compound, space group, system, functional, remark, electron band mass [mₑ], experiment
Al₅In₂P₇, I4̄m2, -, PBEsol, -, 0.36, -
InSc₂N₃, P3̄m1, "uniaxial [0001] strain of +2%, laterally clamped", r²SCAN, -, 0.53, -
ferroelectric TaLiO₃, -, -2.4% biaxial strain parallel to (112̄0), PBEsol, -, 0.86, -
monoclinic HfO2, P21/c, "+2% biaxial strain in the (001) plane, other dimensions held", PBE, -, 1.58, -
TaInN₂O, C2/m, at 3 GPa, PBEsol, doubtful, 0.37, -
rock-salt AgCl, Fm-3m, at 1 GPa, r²SCAN, -, 0.28, "AgCl (Fm-3m) at ambient pressure: electron mass = 0.43 m_e (polaron mass, cyclotron resonance)"
CaFCl, P4/nmm, -1.5% biaxial strain in the (001) plane, r2SCAN+D3(BJ), -, 0.64, -
Al₄GaP₅, R3m, -, PBEsol, -, 0.33, -
TiHfLaKO₆, F4̄3m, at 3 GPa, PBEsol, -, 0.59, -
AlBi₂ScO₆, R3, -, PBEsol, -, 0.96, -
Li2CdSnS4, Pmn21, +3.6% biaxial strain in the (001) plane, rev-vdW-DF2, -, 0.25, -
ScYO₃, P2/m, "+1% equibiaxial strain in (001), other strain components zero", LDA, -, 1.35, -
NbScCl₈, P2, -, PBE+D3(BJ), doubtful, 2.93, -
TiGeO₄, F4̄3m, lattice parameters set to SiGeO₄ values, PBEsol+U, doubtful, 0.66, -
NaLaTi2O6, P4/mmm, -, PBEsol, doubtful, 0.60, -
TaAlSr₂O₆, P4/mmm, -, PBE, doubtful, 0.42, -
Cu2AlGaS4, I-4, -, PBEsol, -, 0.18, -
AlGa₄As₅, I4̄, -, PBEsol, -, 0.04, -
GeSiC₂, P6̄m2, -, PBE+D3(BJ), -, 0.40, -
Ga₂InScO₆, R3, +2% biaxial strain parallel to (0001), PBE, -, 0.27, -
SnZnO₃, Pnma, -, PBE+D3, -, 0.15, -
PbZrCa₂O₆, Fm3̄m, -, PBE, doubtful, 0.38, -
SnMg₂SiN₄, I4̄, -1% biaxial strain parallel to (001), PBEsol, -, 0.26, -
Al₃InAs₄, P4̄3m, uniaxially strained by +1.5% along [001], GLLB-SC, -, 0.13, -